DFT results

Compound & Case & Theory & Remark & Result \\
\hline
surface reaction AlCl$_{2}$_ads → AlCl_ads + Cl_ads on single-crystal Cu(111) & - & RPBE//rev-vdW-DF2 & - & activation barrier from the adsorbed reactant 0.41 eV \\
the reaction CH3C(CH2)NH* → CH3C(CH2)N* + H* on Si-terminated NiSi2(111) & - & r2SCAN+rVV10//rev-vdW-DF2 & the same calculation in rev-vdW-DF2 missed its lab check & activation barrier from the adsorbed reactant 1.30 eV \\
the reaction CH3CO* → CH3C* + O* on Rh(211) & - & rev-vdW-DF2 & this method missed its lab check & activation barrier from the adsorbed reactant 0.89 eV \\
the reaction SiClOH* → SiOH* + Cl* on Si-terminated hexagonal MoSi2(10-11) & - & rev-vdW-DF2 & this method missed its lab check & activation barrier from the adsorbed reactant 0.42 eV \\
surface reaction CHCHCHCH_ads → CHCHCHC_ads + H_ads on single-crystal Mo(110) & - & RPBE//rev-vdW-DF2 & - & activation barrier from the adsorbed reactant 0.55 eV \\
the reaction Al(N(CH3)2)2(acac)* → Al(N(CH3)2)2* + acac* on Al-terminated RuAl(100) & acac: acetylacetonate & r2SCAN+rVV10//rev-vdW-DF2 & the same calculation in rev-vdW-DF2 missed its lab check & activation barrier from the adsorbed reactant 1.93 eV; energy of the transition state relative to the gas-phase reactant -1.52 eV \\
surface reaction CH$_{3}$CH$_{2}$O_ads → CH$_{3}$CHO_ads + H_ads on single-crystal Ir(111) & - & rev-vdW-DF2 & this method missed its lab check & activation barrier from the adsorbed reactant 0.19 eV \\
reaction Ta(cyclo[CCHCHCHCH])(Cp)* → Ta(Cp)* + cyclo[CCHCHCHCH]* on Si-terminated TaSi2(10-12) & - & RPBE//rev-vdW-DF2 & - & activation barrier from the adsorbed reactant 0.73 eV \\